ZnO (zinc monoxide), Re substituting for Zn, N↑ − N↓ equivalent to 2 μB at q = +3 and 3 μB at q = +2; HISS (remark: this method missed its lab check); E(3+/2+) - E<sub>VBM</sub> 2.41 eV; E<sub>CBM</sub> - E(3+/2+) 1.05 eV
sinoite (disilicon dinitride oxide), defect pair of C substituting for N and C substituting for N, charge -1, spin 1/2, about C1 symmetry, nucleus: Si with 1 O at 1.64 Å, 1 N at 1.75 Å and 2 C at 1.75 to 1.80 Å, 1.8 Å from the atom with the most spin; DD-PBE0 on HSE06 geometries (remark: the isotropic part lacks core polarization); ²⁹Si Fermi contact term 37.6 MHz; anisotropic ²⁹Si hyperfine constant b (A∥ = a + 2b) -0.63 MHz
Cr solute at the Σ5(210)[001] STGB in bcc Mo, areal solute density 1/0.89 nm⁻²; RPBE (remark: only its sign in r2SCAN was checked against measurements; the fracture surfaces are metastable); Rice-Wang change in cleavage work per impurity atom (negative when embrittling), impurity at its minimum-energy site on either cleaved surface -0.06 eV
reaction Hf(MeCp)2(NH3)* → Hf(MeCp)(NH3)* + (MeCp)* on Hf/N-terminated HfN(100); harmonic transition-state theory on RPBE//rev-vdW-DF2; log10 of the rate constant of the forward reaction in s⁻¹ at 200 °C 13.0; log10 of the rate constant of the forward reaction in s⁻¹ at 300 °C 13.1; log10 of the rate constant of the forward reaction in s⁻¹ at 400 °C 13.1; lg(k<sub>rev</sub>/s⁻¹) at 300 °C, site-normalised, unit coverages 1.8
single O atom inserted into amorphous Ni<sub>50</sub>Ta<sub>50</sub>, averaged over cells; r²SCAN on a learned potential's geometries (remark: a learned potential made the glass); mean hop length along the easiest spanning path 1.4 angstrom
BeSe (beryllium selenide) (space group F-43m, cubic), under uniaxial tension along [100], all other stress components relaxed; HSE06 on r²SCAN geometries (remark: past the first instability in r2SCAN; on a coarse k-mesh that may miss the band edges); E<sub>g</sub> at σ<sub>max</sub>(r2SCAN) 0.00 eV
the product complex of the gas-phase protolysis Ir(acac)3 + HI → Ir(acac)2I + Hacac, singlet; Hacac: acetylacetone (enol), acac: acetylacetonate; ωB97X-D3(BJ); scissile Ir–O bond distance 2.07 angstrom; Mayer bond order of the Ir–O bond broken in the reaction 0.38; scissile H–I bond distance 3.32 angstrom; Mayer bond order of the H–I bond broken in the reaction 0.00; separation of the iridium and iodine atoms between which the reaction forms a bond 2.61 angstrom; Mayer bond order for the iridium–iodine bond established in the course of the reaction 0.83
(01-12) surface of α-AlF<sub>3</sub> at its hexacoordinate site, reaction Al(acnac)* + F* + Hacnac(g) → Al(acnac)2* + HF(g) (acnac = 4-iminopent-2-en-2-olate) at a top Al atom (originally bonded to 6 F), lateral cell area of 1.92 nm²; rev-vdW-DF2//r²SCAN+rVV10 (remark: not checked against measurements; a state may be metastable); reaction energy of the ligand uptake step 0.16 eV